NbN [Fm-3m], uniaxial strain ε_zz, z ⊥ (110), ε_xx = ε_yy = ε_xy = 0 / r2SCAN (remark: in r2SCAN the structure is unstable, or nearly so, even before it's strained) / ΔV/V_0 at 1.2% tensile strain: 1.2 % / ΔV/V_0 at 3% tensile strain: 3.0 % / ΔV/V_0 at 6% tensile strain: 6.0 % / ΔV/V_0 at 9% tensile strain: 9.0 % / ΔV/V_0 at 12% tensile strain: 12.0 % / ΔV/V_0 at 15% tensile strain: 15.0 %
VSi2 [P6222], C40 crystal, shear plane (0001), shear direction [01-10], cell otherwise free to relax / r2SCAN / change in volume when sheared to 21% strain: 1.0 % / change in volume when sheared to 22.8% strain: 1.2 % / change in volume when sheared to 24.5% strain: 1.3 %
GaSb [F-43m], uniaxial strain ε_zz, z ⊥ (111), ε_xx = ε_yy = ε_xy = 0 / r2SCAN / ΔV/V_0 at 18% tensile strain: 18.0 %
TiSi2 [Cmcm], C49 (a < c < b), tension along [100] with the remaining stresses relaxed / r2SCAN (remark: past the first instability in r2SCAN) / ΔV/V_0 at 15% tensile strain: 6.9 % / ΔV/V_0 at 17.5% tensile strain: 7.1 % / ΔV/V_0 at 20% tensile strain: 7.2 % / ΔV/V_0 at 22.5% tensile strain: 6.9 %
TiAl [P4/mmm], L10 structure, in compression along [110], other stresses relaxed / r2SCAN (remark: past the first instability in r2SCAN) / volumetric strain (expansion positive) under 14% compressive strain: -7.3 % / volumetric strain (expansion positive) under 16% compressive strain: -8.5 % / volumetric strain (expansion positive) under 18% compressive strain: -10.2 % / volumetric strain (expansion positive) under 20% compressive strain: -11.4 % / volumetric strain (expansion positive) under 22% compressive strain: -12.6 % / volumetric strain (expansion positive) under 24% compressive strain: -14.1 %
Ru [P63/mmc], ordered alloy with Li on 1 of 16 Ru sites, neutral Ru15Li cell of symmetry P-6m2, in tension along [0001], other stresses relaxed / r2SCAN (remark: run without spin, though a magnetic state lies lower at the highest stress) / ΔV/V_0 at 1% tensile strain: 0.5 % / ΔV/V_0 at 2.5% tensile strain: 1.3 % / ΔV/V_0 at 5% tensile strain: 2.8 % / ΔV/V_0 at 7.5% tensile strain: 4.3 % / ΔV/V_0 at 10% tensile strain: 5.8 % / ΔV/V_0 at 12.5% tensile strain: 7.3 %
CoAl [Pm-3m], uniaxial tension along [111] superimposed on a constant hydrostatic pressure of 8 GPa, other stress components relaxed, stress and strain relative to the hydrostatic state / r2SCAN (remark: run without spin, though a magnetic state lies lower at the highest stress) / ΔV/V_0 at 15% tensile strain: 8.6 % / ΔV/V_0 at 17.5% tensile strain: 9.9 % / ΔV/V_0 at 20% tensile strain: 11.1 % / ΔV/V_0 at 22.5% tensile strain: 12.3 % / ΔV/V_0 at 25% tensile strain: 13.4 % / ΔV/V_0 at 27.5% tensile strain: 14.6 %
Be [P63/mmc], under [0001] uniaxial tensile stress / r2SCAN / ΔV/V_0 at 15% tensile strain: 12.2 % / ΔV/V_0 at 17.5% tensile strain: 13.9 % / ΔV/V_0 at 20% tensile strain: 15.6 % / ΔV/V_0 at 22.5% tensile strain: 17.4 % / ΔV/V_0 at 25% tensile strain: 19.2 %
ZnSe [F-43m], under [110] uniaxial tensile stress / r2SCAN / ΔV/V_0 at 1% tensile strain: 0.4 % / ΔV/V_0 at 2.5% tensile strain: 1.0 % / ΔV/V_0 at 5% tensile strain: 1.9 % / ΔV/V_0 at 7.5% tensile strain: 2.7 % / ΔV/V_0 at 10% tensile strain: 3.3 % / ΔV/V_0 at 12.5% tensile strain: 3.9 %
InAs [F-43m], uniaxial tension along [100] superimposed on a constant hydrostatic pressure of 4 GPa, other stress components relaxed, stress and strain relative to the hydrostatic state / r2SCAN / ΔV/V_0 at 15% tensile strain: 4.0 % / ΔV/V_0 at 17.5% tensile strain: 4.9 % / ΔV/V_0 at 20% tensile strain: 5.8 %
Ni3Al [Pm-3m], L1_2 structure, uniaxial tension along [110], all other stress components relaxed / PBEsol / ΔV/V_0 at 1% tensile strain: 0.4 % / ΔV/V_0 at 2.5% tensile strain: 1.0 % / ΔV/V_0 at 5% tensile strain: 1.7 % / ΔV/V_0 at 6.2% tensile strain: 1.9 % / ΔV/V_0 at 7.5% tensile strain: 2.0 % / ΔV/V_0 at 10% tensile strain: 2.0 %
GaN [F-43m], in shear on (111) along [11-2], other stresses relaxed / r2SCAN / change in volume when sheared to 42% strain: -5.7 % / change in volume when sheared to 45.5% strain: -6.6 % / change in volume when sheared to 49% strain: -7.5 % / change in volume when sheared to 52.5% strain: -8.8 %